Calculated properties

| compound | space group | system | theory | remark | result |
|---|---|---|---|---|---|
| KNa2CrO4 | I-42m | (100) slab, 8.6 Å thick film | HSE06 | - | electron affinity 3.4 eV |
| Ca2Au4Zn3Ga | C222 | Ag substituting for Au (site 3 of 3), 1 in 12 | v2-sregTM | doubtful: the cells may differ in a second way, such as a distortion that only some of them made, so their differences needn't come from the stated change | density of states within about 0.4 eV of the Fermi level 0.417 states/eV per atom |
| ordered Ga0.875Al0.125As | P3m1 | Fe_Ga defect (site 2 of 7), 1 out of 21 | PBEsol | doubtful: the moment doesn't fit the electron count, so bands are partly filled on this k-mesh | net spin moment of the cell 3.98 μB; largest spin moment on one atom 2.893 μB |
| Rb2PoBr6 | Fm-3m | Te_Po defect, 1 out of 4 | LDA | doubtful: it includes the strain energy of another functional's geometry | substitution energy 0.4 eV |
| Ag3La2GaO6 | C2/m | - | LDA | - | hole mass (harmonic mean over directions) 1.538 m_e |
| Zr3N | R-3c | V_N⁰ defect, periodic cell with 32 atoms | r2SCAN | - | mean outward shift of the defect site's first shell of neighbours 0.055 Å; largest shift of a host atom 0.078 Å |
| Rb2BaO2 | C2/m | - | HSE06 | - | calculated widest gap near the Fermi level 0.810 eV; calculated gap between filled and empty levels 0.810 eV |
| K2AgAuTe2 | P-6m2 | - | MACE-MPA-0 (machine-learned potential) | - | volume 33 Å³/atom |
| MgZn2F6 | P-31m | (10-10) surface, 4.4 Å film | HSE06 | - | calculated smallest direct gap 6.838 eV |
| YSc2Hf3C3N3 | Cm | - | PET-OMAD-S (machine-learned potential) | - | shear modulus (Hill average) 153.4 GPa; Young's modulus (Hill average) 367.0 GPa; highest zone-centre vibration of the computed cell 669.6 cm⁻¹; energy of mixing from YSc2Hf3N6 and YSc2Hf3C6 in the C2/m structure -94.56 meV/atom; Poisson's ratio (Hill average) 0.196; longitudinal speed of sound in a polycrystal 6.752 km/s |
| Ti5MnRh4 | P4/mmm | (110) slab, 4.2 Å thick film | PBEsol | doubtful | density of states within about 0.2 eV of the Fermi level 1.021 states/eV per atom |
| Ni2Ge3O8 | C2/m | - | HSE03 | - | net moment 0.3 μB/atom |
| In4Bi3Sb | I4mm | - | PBEsol | - | density 8.690 g/cm³; mean distance to the nearest neighbour 3.063 Å; lattice constant a 6.878 Å; lattice constant c 9.760 Å; mean distance from Bi to its 4 nearest neighbours 3.103 Å; mean distance from Sb to its 4 nearest neighbours 3.040 Å |
| CaCu2Zn2 | I4/mmm | V_Zn⁰ defect, periodic cell with 25 atoms | LDA | - | density of states within about 0.4 eV of the Fermi level 0.450 states/eV per atom |
| RbLi2InCl6 | R-3 | (11-20) slab, 12.7 Å thick film | r²SCAN+rVV10 | - | surface energy 0.3 J/m2 |
| Ca2Mg2Cu | R-3m | - | SevenNet-0 (machine-learned potential) | - | lowest optical phonon at the zone centre (negative if imaginary) 69.68 cm⁻¹ |